Calculated properties

Crystal  Symmetry  Case  Theory  Remark  Result
Ba2YHfO6  #225  -  DFT-r2SCAN  -  density of states within about 0.4 eV of the Fermi level 0.815 states/eV per atom
spinel ZnGa2O4  Fd-3m  V substituting for Zn, 1 in 4  DFT-r2SCAN  doubtful: the run may have ended in a false, metastable or unconverged electronic or spin state  substitution energy 0.51 eV
Fe2CoPd8  #12  -  DFT-r2SCAN  -  density of states within about 0.4 eV of the Fermi level 0.629 states/eV per atom; spin polarisation near the Fermi level -49.72 %; largest spin moment on one atom 3.410 μB
ordered NbWS3.5Te0.5  #156  -  HSE06+D3(BJ)  -  elastic constant C33 90.35 GPa; elastic constant C44 16.67 GPa; Poisson's ratio (Hill average) 0.316
YZnSn  P63/mmc  La substituting for Y (next to 6 Zn), 1 in 12  DFT-PBEsol  -  substitution energy 0.13 eV
Ba3InSb2O9  P-3m1  neutral Ba vacancy (site 1 of 2), 45-atom cell, from the pure elements  DFT-r2SCAN  -  formation energy 5.05 eV
Ba2MgAsSb(100) surface  #36  7.1 Å thick layer  DFT-HSE06  -  electron affinity 2.88 eV
Ti3Ir(010) surface  #71  8.8 Å thick layer  HSE03  doubtful: it includes the strain energy of another functional's geometry  surface energy 2.23 J/m²